Computed values

FeGa2SnO6 (space group P1)
functional: HSE06 hybrid DFT
theoretical least direct gap: 1.27 eV
theoretical band gap with spin-orbit coupling: 1.15 eV

V5Cr6Mn (space group Cmmm)
functional: r2SCAN meta-GGA
plasma frequency: 4.48 eV
rms Fermi velocity: 3.77 ×10⁵ m/s
resistivity times mean free path: 10.6 ×10⁻¹⁶ Ω m²
lowest plasma frequency: 3.87 eV
highest plasma frequency: 5.13 eV
resistivity times mean free path along best axis: 8.07 ×10⁻¹⁶ Ω m²

RbCu2ZrCl8 (space group P-1)
functional: r2SCAN+U+rVV10
band centre from the valence band top (filled shells, Cl 3p): -2.71 eV

C12H10Ho2O16 (space group P-1)
functional: r2SCAN+rVV10 shifted to the HSE06 gap
remark: 4f levels left out
onset of direct absorption at 1 per μm: 4.72 eV
theoretical onset above band gap: 0.02 eV
onset of direct absorption at 10 per μm: 4.81 eV
direct absorption at 589 nm: 0.00 per μm
efficiency of an ideal solar cell 0.5 μm thick by direct absorption: 0.0 %

KPu2O7 (space group Cmmm)
functional: r2SCAN meta-GGA
nearest neighbours (Pu–O): 1.82 Å
nearest neighbours (K–O): 3.13 Å

C13H11Cl2N3O3 (space group P21)
functional: r2SCAN+rVV10 shifted to the HSE06 gap
refractive index at long wavelengths: 1.89
electronic permittivity: 3.55
refractive index at 589 nm: 1.99
birefringence at long wavelengths: 0.575
birefringence at 589 nm: 0.732
Abbe number: 9.2

smirnite (Bi2O2(TeO3))
functional: r2SCAN+rVV10
hole mass (along a): 1.2 m_e
hole mass (along b): 1.8 m_e
hole mass (along c): 4.1 m_e

Sr3Ag4Sb4 (space group Immm)
functional: r2SCAN+rVV10
elastic constant (C11): 100 GPa
elastic constant (C12): 45.5 GPa
elastic constant (C13): 25.1 GPa
elastic constant (C22): 91.4 GPa
elastic constant (C23): 34.7 GPa
elastic constant (C33): 112 GPa

Zr4Zn3Al (space group P4/mmm)
functional: r2SCAN meta-GGA
absorption of a small sphere in water (400 to 700 nm): 15 μm²/μm³
absorption of a small sphere in water (700 to 1350 nm): 5.4 μm²/μm³

Na2La2Ti3O10 (space group I4/mmm)
functional: r2SCAN shifted to the HSE06 gap
onset of direct absorption at 1 per μm: 4.28 eV
theoretical onset above band gap: 0.62 eV
onset of direct absorption at 10 per μm: 4.78 eV
direct absorption at 589 nm: 0.00 per μm
efficiency of an ideal solar cell 0.5 μm thick by direct absorption: 0.1 %

V6FeRu (space group Cmmm)
functional: r2SCAN meta-GGA
formation energy: -0.2 eV per atom

Mn4GaAlC2 (space group P-6m2)
functional: r2SCAN meta-GGA
mean Bader charge (Mn): 0.67 e
mean Bader charge (Ga): -0.30 e
mean Bader charge (Al): 0.33 e
mean Bader charge (C): -1.35 e

K2ZrV2O8 (space group P-3)
functional: HSE06 hybrid DFT
theoretical band gap: 5.0 eV

Sc8Ga2Si (space group C2/m)
functional: r2SCAN meta-GGA
electrons per atom (filled shells, Si 3p): 3.4
band centre from the Fermi level (filled shells, Si 3p): -2.68 eV

Cs4Tc6S13 (space group C2/c)
functional: r2SCAN+SOC
valence spin splitting: 0.00 meV
valence spin splitting coefficient α: 0.00 eV Å
conduction spin splitting: 0.00 meV
conduction spin splitting coefficient α: 0.00 eV Å

Sr3Ni2Cu2Sb4 (space group P-3m1)
functional: r2SCAN+rVV10
electrons per atom (filled shells, Sb 5p): 4.3
band centre from the Fermi level (filled shells, Sb 5p): -2.84 eV